Calculated properties

- Sn(100) [I4₁/amd]/KPrO₂(0001) [R3̄m] interface: r2SCAN+rVV10 shortest distance across the interface 3.71 Å, interfacial dipole shift 2.29 eV
- RuSe₂(100) [Pa3̄]/AlInP₂(100) [P4̄m2] [zincblende (110)] interface: r2SCAN+rVV10 separation work 1.21 J/m^2, shortest distance across the interface 2.41 Å, interfacial dipole shift -0.212 eV
- Ca₃AsBr₃ [Pm3̄m, #221]: r2SCAN meta-GGA magnetic moment 0.00 Bohr magnetons per atom
- film of RhTi on Al₂O₃: r2SCAN meta-GGA (remark: a learned potential made the glass) Φm of the separated electrode 3.75 eV, W_sep (unrelaxed) 2.61 J/m^2
- SnSb2Te4 on SnS2: r2SCAN+rVV10 (remark: unreliable, as it has next to no gap) interface binding energy 13.8 meV/Å^2, vdW gap width 3.48 Å
- SrMg₂Sb₂(101̄1) [P3̄m1]/CaF₂(110) [Fm3̄m]: r2SCAN+rVV10 with HSE06 band edges valence band lineup (SrMg₂Sb₂ measured from CaF₂) 6.69 eV, conduction band lineup (SrMg₂Sb₂ measured from CaF₂) -1.51 eV
- InSe(0001) [P6₃/mmc]/BeTe(111)B [F4̄3m]: r2SCAN+rVV10 with HSE06 band edges valence band lineup (InSe measured from BeTe) -1.06 eV, conduction band lineup (InSe measured from BeTe) -2.32 eV
- LaYO₃(100) [Pnma]/SrAgP(101̄2) [P6₃/mmc] interface: r2SCAN+rVV10 separation work 1.28 J/m^2, shortest distance across the interface 2.37 Å, interfacial dipole shift -0.450 eV
- Im-3m Nb(110) on R-3m NaLuS2(10-14): r2SCAN+rVV10 (remark: this method failed a lab check: work of separation) separation work 1.38 J/m^2
- Ti₂Si [I4/mcm, #140]: r2SCAN meta-GGA E_form -0.71 eV per atom
- In₂Si₂O₇(010) [C2/m]/Ba₃W₂O₉(112̄3) [R3̄c]: r2SCAN+rVV10 with HSE06 band edges valence band lineup (In₂Si₂O₇ measured from Ba₃W₂O₉) 0.190 eV, conduction band lineup (In₂Si₂O₇ measured from Ba₃W₂O₉) 0.0450 eV
- Ba₂S₃ [I4₁md, #109]: HSE06 with spin-orbit coupling where it matters, averaged at 300 K, over all directions average effective mass of holes with the HSE06 hybrid functional 1.27 m_e